{"compound": "Ag2HgSiOSe3", "space_group": "Cm", "method": "DFT-HSE06", "average volume per atom [Å³/atom]": 24.3}
{"compound": "rhombohedral BeCd2ZnS4 (beryllium cadmium zinc sulfide)", "space_group": "R3m", "method": "DFT-r2SCAN", "average volume per atom [Å³/atom]": 21.1}